Calculated properties

When Ni6InSb (P-6m2) is calculated with PBEsol+SOC, the density of states N(E) averaged over approximately EF ± 0.2 eV is 0.693 states/eV per atom.
We ran mTASK on Ag2HgCl2Br2 (C2) and found that its calculated smallest direct gap is 2.427 eV.
We ran LDA on ZrHfAlC (P-3m1) and found that its V/N is 16.3 Å3/atom.
We ran PBEsol on MoNiCuAl (F-43m) and found that its frequency of the lowest Γ-point optical mode (negative values denote imaginary frequencies) is 137.4 cm-1.